GaN (wurtzite), Ca content 16.7% and Ti content 16.7% of cation sites, no applied stress, one SQS realization with cell contents Ga₃₂Ca₈Ti₈N₄₈; r²SCAN (remark: not checked against measurements); a-axis lattice parameter: 3.307 Å; c-axis length: 5.260 Å
the reaction CH3N* → CH3* + N* on Al/Rh-terminated RhAl(110); harmonic transition-state theory on optB88-vdW//rev-vdW-DF2 (remark: the same calculation in rev-vdW-DF2 missed its lab check on barriers); log₁₀ of the forward rate constant k_f (s⁻¹) at 200 °C: -7.2; log₁₀ of the forward rate constant k_f (s⁻¹) at 300 °C: -3.7; log₁₀ of the forward rate constant k_f (s⁻¹) at 400 °C: -1.2; log₁₀(k_−1/s⁻¹), reverse step, per site with θ = 1 for each reacting adsorbate, T = 300 °C: 2.3
Si₂CN₄ [Aea2, #41], point defect As_Si; r²SCAN (remark: this charge state isn't settled); d_min(As–N), q = -3: 1.92 Å; arsenic displacement from the lattice site in the -3 charge state: 1.10 Å
adsorbed CCN on Al/Ir-terminated IrAl(110); rev-vdW-DF2; minimum adsorbate–surface C–Al distance: 1.98 Å; minimum adsorbate–surface C–Ir distance: 2.10 Å; internal C-C bond length of the adsorbate: 1.39 Å; carbon–nitrogen bond length in the adsorbate: 1.18 Å
α-Al₂O₃, (C_Al–N_O) defect complex, charge -1, spin 1/2, about C1 symmetry, nucleus: O with 1 C at 1.44 Å and 3 Al at 1.94 to 2.13 Å, 1.44 Å from the atom with the most spin; DD-PBE0 on HSE06 geometries (remark: this charge is never the stable one); ¹⁷O A_iso: -18.4 MHz; b(¹⁷O) in A∥ = a + 2b: -10.9 MHz; C_Q(¹⁷O): -8.76 MHz; site spin magnetisation (Voronoi-cell integration): 0.053 electrons
otherwise hydrogen-covered silicon (110) face, band of the umbrella of SiH3 bonded to Ge (one mode per cell) at the reacting site after the step SiH4(g) → SiH3* + H* (at two bonded surface atoms (bare Ge and bare Ge)), 1.3 nm² supercell; rev-vdW-DF2 (remark: the product may have lower forms); harmonic wavenumber: 831 cm-1
hydroxylated (1̄11) surface of monoclinic ZrO₂, bearing 4.5 bridging OH groups per square nanometre, reaction O-H* + SiH2(NEt2)2 → O-SiH2(NEt2)* + HNEt2 (first ligand exchange), surface cell area 1.33 nm²; transition-state theory on ωB97M-V//r2SCAN+rVV10 (remark: r2SCAN+rVV10 missed its lab check on barriers; a higher saddle may lie on the way; the products lie above the transition state); log10 k_ads→TS (k in s⁻¹) at 100 °C: 6.8; log10 k_ads→TS (k in s⁻¹) at 200 °C: 8.0; log10 k_ads→TS (k in s⁻¹) at 300 °C: 8.9; log10 k_ads→TS (k in s⁻¹) at 400 °C: 9.5
SiO₂/Si(001) (model 2), Si atom (bonded to 1 O at 1.64 Å and 3 Si at 2.44 to 2.48 Å; 1.4 Å from the defect's centre; 1.3 Å into the Si from the interface) at an O vacancy (charge 0; 0.9 Å into the Si from the interface) in a stack; HSE06 ΔSCF (remark: atoms' shifts narrowly missed their lab check; one small model of the interface; the frozen core made Si's shifts 12% too large in test molecules); BE(Si 2p) − mean BE(Si 2p inside defect-free Si): 1.20 eV
the Ti adatom on Si-terminated C54 TiSi2(111), top atoms shifted to the lowest form found in the cut's own cell, with a the shortest axis and c the longest; r²SCAN (remark: not checked against measurements); 300 °C effective formation energy referred to the bulk crystal at stoichiometry: 0.71 eV
bilayer-stepped 4H-SiC(0001), otherwise H-saturated, reaction AlCl3(g) → AlCl2* + Cl* (dissociative adsorption) at two neighbouring atoms of a step's edge (bare C and bare C), surface cell area 2.62 nm²; HSE06-D3(BJ)//r2SCAN+rVV10 (remark: r2SCAN+rVV10 missed its lab check on barriers; a higher saddle may lie on the way; a spin crossing wasn't calculated; the saddle covers only a later part of the step); activation barrier from the start of the path: 0.22 eV; transition state energy with respect to the isolated reactants: -2.08 eV; reverse activation energy: 0.11 eV
a-SiO₂ slab with 4.1 surface OH per nm², bis(ethylcyclopentadienyl)ruthenium adsorbed on a full inhibitor layer of 1,3-diisopropylimidazol-2-ylidene (bound by IiPr + H* → C9H17N2*; 0.7 per nm²), 1.45 nm² supercell, gas pressure 10 Pa; transition-state theory on rev-vdW-DF2//r2SCAN+rVV10 (remark: not checked against measurements; one patch of a glass that a learned potential made; the slab has a lower form; with estimated vibrations); lg θ_eq for molecular adsorption at 250 °C, with no reactions considered: -7.2
substitutional N on the O site in amorphous In-Zn-O (In:Zn = 1:3), at an O site with original bond lengths of 1.97, 1.99 and 2.06 Å (Zn–O) and 2.22 Å (In–O); r²SCAN (remark: a learned potential made the glass; not checked against measurements, and a related check on crystals missed; a single hole may be bound too weakly; one site in one model); donor ionization energy (+/0): 0.68 eV; trap depth E_c − E_t (0/-): 0.43 eV; trap level E_t − E_v (+/0): 0.33 eV; acceptor ionization energy (0/-): 0.58 eV